Calculated properties

amorphous In-Ga-Zn oxide (In:Ga:Zn = 5:1:6), O atom (bonded to 1 In, 1 Ga and 2 Zn; 2.79 Å from the defect) at an O vacancy with one H 2.7 Å away (charge -1; as H on metal; the missing O was bonded to 1 In and 3 Zn; the metals nearest to the vacant site are Zn at 1.6 Å, Zn at 1.8 Å, In at 2.0 Å, Zn at 2.2 Å and Zn at 3.1 Å) / r²SCAN (remark: such values missed their lab check; a learned potential made the glass; it may ionize in a larger cell; metals trap two of the electrons, and in HSE06 such forms are almost never as stable as charge +1) / ¹⁷O quadrupole coupling C_Q (eQV_zz/h): 2.20 MHz / asymmetry ηQ of the quadrupole coupling tensor: 0.29
a shorted capacitor of polar (Pca21) ZrO2 (111) between Ru(0001) electrodes, 6 cation planes thick, hcp Ru strained to fit the film, abrupt single-domain model, polarization counted from cubic fluorite, with 1/2 O removed and 1/2 F added for each outermost cation at its top interface / RPBE on r2SCAN+rVV10 geometries (remark: not checked against measurements) / difference in electron barrier height averaged over both contacts (upward minus downward polarisation): 0.03 eV / up-polarity energy with respect to down polarity: -0.09 J/m²
monoclinic (P21/c) HfO2 with Sc on 6.25% of the cation sites and compensating vacancies on 1.56% of the O sites, clamped to the polar phase's (111) plane at +3% biaxial strain, in its own lowest orientation, one quasi-random Hf30Sc2O63 cell / LDA (remark: not checked against measurements) / ΔE relative to the polar Pca2_1 film: -52.1 meV per formula unit
freestanding ZrO₂ membrane with (100) faces and 8 cation layers, derived from the tetragonal P42/nmc polymorph, indexed on a 3.6 × 3.6 × 5.2 Å cell, with 3 × (O added as a peroxide) on each face per 37 Å² cell / r2SCAN+rVV10 (remark: not checked against measurements; it may have no barrier to the lower form; only metastable) / mean metal–ligand bond distance ⟨d⟩ in metal layer 7 numbered from the termination with the higher vacuum level: 2.145 Å / mean metal–ligand bond distance ⟨d⟩ in metal layer 8 numbered from the termination with the higher vacuum level: 2.156 Å
planar-constrained hexagonal h-GaN with 8.33% of the cations replaced by Ca and 8.33% by Sn, stress-free, one quasi-random Ga40Ca4Sn4N48 cell / LDA (remark: not checked against measurements) / a: 3.373 Å / cell length c: 4.639 Å
4H-carborundum, O_{C}–Va_{C} pair, on the hexagonal site of C and the quasi-cubic site of C, net spin 1 μB at charge +1 and 0 μB at charge 0 / HISS / generalized coordinate change ΔQ, charge states +1/0: 1.39 amu^½ Å / largest single-atom relaxation between charge states +1 and 0: 0.21 Å
Si₅₂N₅₆H₁₆ supercell representing Si-rich amorphous SiN:H with 13 at% H, reaction Si-Si + H2 → Si-H + H-Si of one molecule with one Si-Si bond, at one 2.37 Å bond picked for a low product, with the attacked Si bonded to 3 N and 1 Si, and the leaving Si to 3 N and 1 Si at angles of 98°, 98° and 117° to the bond, at the transition state / r2SCAN+rVV10 (remark: the glass is a bond-switching model; the highest of 2 saddles) / QTAIM charge of the attacked Si center: 2.45 e / AIM charge on the departing silicon atom: 2.09 e / partial charge (Bader) on the attacking H of the molecule: -0.10 e / atoms-in-molecules (AIM) net charge of the transferred hydrogen: -0.01 e
HCl + HfF₃(NH₂) → NH₃ + HfF₃Cl (in water), undissociated molecules at 1 mol/L in pure water, no explicit solvent / LC-ωPBE-D3(BJ)/SMD//B3LYP-D4 (remark: checked against only a few measurements) / free-energy change ΔG from reactants to products at 25 °C: -84.2 kJ/mol
amorphous SiO₂ with a surface OH density of 4.1 nm⁻², reaction O-H* + O-InEt2* → (O)2InEt* + C2H6 (later ligand exchange; following O-H* + InEt3 → O-InEt2* + C2H6; the grafted In is bonded to one O and one OH of the surface), 1.45 nm² cell / HSE06-D3(BJ)//r2SCAN+rVV10 (remark: not checked against measurements; one patch of a glass that a learned potential made) / E(separated products) − E(initial state): 0.12 eV / E_rxn to the separated products, at the best site found: 0.08 eV / E_adsorbed products − E_reactants, before desorption: -0.15 eV / gaseous product desorption energy: 0.27 eV
5-layer WSe₂ stack with AbA BcB CbC BcB AbA stacking, sites lettered from the bottom, anions in capitals / rev-vdW-DF2 (remark: not checked against measurements; sensitive to the choice of valence shells) / interlayer binding energy per unit area per interface: 22.79 meV/Å²
thermal ALD of HfN on Hf/N-terminated HfN(100) from Hf(N(CH3)2)3Cp, then NH3, doses: 10 Pa for 2 s then 100 Pa for 10 s, with 5 s purges / a mean-field microkinetic model on optB88-vdW//rev-vdW-DF2 (worse than guessing on published processes) (remark: this model missed its lab check; the model lacks some of a nitride's states, so a lack of growth may be false; growth from the precursor alone may be false; the model has no sink for the precursor's carbon, so any that stays limits growth; saturation is unsure, as dense layers rebuild the surface; no growth of HfN; that may be false, as this functional puts deposition too far uphill) / net growth per cycle of hafnium at a deposition temperature of 100 °C: 0.00 atoms/nm² / net growth per cycle of nitrogen at a deposition temperature of 100 °C: 0.00 atoms/nm² / net growth per cycle of hafnium at a deposition temperature of 400 °C: 0.017 atoms/nm² / net growth per cycle of nitrogen at a deposition temperature of 400 °C: 0.023 atoms/nm²
ruthenia in P4₂/mnm, V_Ru–C complex, C next to 3 O / r²SCAN (remark: run without spin, though r2SCAN would give the crystal moments; rough, from a coarse k-mesh) / relaxation volume ΔV_rel: 0.9 Å3
Al(hfac)(CH3)2 adsorbed on Al/Cu-terminated θ-CuAl2(101), hfac: hexafluoroacetylacetonate / rev-vdW-DF2 (remark: some starts fell apart, so it may be short-lived) / ΔZPE of adsorption: -0.02 eV / net Bader charge of the adsorbate: -1.61 e / ΔΦ_ads at an area of 1.88 nm² per adsorbate: 0.23 eV / highest harmonic wavenumber of the adsorbate: 3086 cm⁻¹
vanadium(III) nitride in P6̄m2, Mn diffusion via vacancies, on V's site, paired with a vacancy of V / optB86b-vdW on r2SCAN geometries (remark: not checked against measurements; activation energies built on it missed their lab check) / migration barrier within the (001) plane: 2.34 eV / upper limit on the migration energy for diffusion in all three dimensions: 2.60 eV / peak energy of the highest impurity–vacancy exchange step, measured from the most strongly bound impurity–vacancy pair: 2.11 eV
gaseous TeO2, name: tellurium dioxide / binary-encounter-Bethe (BEB) theory on G0W0 levels//ωB97X-D3(BJ) (remark: not checked against measurements) / total electron-impact ionization cross section Q_ion(100 eV): 7.52 Å² / total electron-impact ionization cross section Q_ion(200 eV): 6.16 Å² / total electron-impact ionization cross section Q_ion(500 eV): 3.71 Å² / total electron-impact ionization cross section Q_ion(1000 eV): 2.27 Å²
Ge(GeH₃)(OH)₂-GeH₃ + HF reaction in water (Ge-Ge cleavage, Ge cluster model), 4 further explicit waters, etchant at 1 mol/L, associative path / r2SCAN-D4/SMD//B3LYP-D4 (remark: this method missed its lab check; the change with temperature is unreliable; ωB97M-V's barriers for Ge and SiGe are far above those from measured etch rates) / lg(k/s⁻¹) per bond from Eyring theory at 80 °C and c(etchant) = 1 mol/L: -6.9